First-principles data

1. Al₃U₂Si [R3̄m]: DFT-r2SCAN v_F (rms) 3.83 10⁵ m/s, ħω_p,a 3.05 eV, plasma frequency ω_p along b 3.05 eV, plasma energy along the c direction 3.24 eV
2. TaV2C2 [R-3m], dilute Ti solute: DFT-r2SCAN enthalpy of dissolution per Ti atom -1.43 eV, ΔH_sol(Ti) at saturation -0.32 eV, misfit volume of Ti -2.4 Å3
3. LiScO2 [R-3m], (0001) surface: DFT-r2SCAN ionization potential (IP) 4.47 eV
4. ReHf₂B₂ [P4/mbm]: DFT-r2SCAN net magnetization 0.00 μ_B/atom
5. rutile (titanium(IV) oxide): r2SCAN+rVV10 incompressibility 241 GPa; vs observed: bulk modulus = 213.6 GPa (rutile, single crystal, 298 K, isothermal, ultrasonic)
6. Hf₃MgN₄ [I4/mmm]: RPA on RPBE's orbitals, for r2SCAN+rVV10's lowest face RPA surface energy 1.76 J m-2
7. Mn3Ru13 [Amm2]: DFT-r2SCAN volume 13.6 Å3/atom
8. MnCs₃Cl₅ [I4/mcm]: r2SCAN+U+rVV10 E_form -2.10 eV per atom
9. GaPtO₄ [I4₁md]: DFT-r2SCAN shear modulus μ 92 GPa, modulus of elasticity in tension 243 GPa
10. Bi₈Ni₈YPr₇ [F4̄3m]: DFT-HSE06 crystal density 9.29 g/cc, energy above the convex hull of competing phases 2 meV/atom
11. orthorhombic potassium metaniobate: DFT-HSE06 calculated band-gap energy 3.34 eV
12. TaVC [P2/m]: DFT-r2SCAN E_form -0.60 eV per atom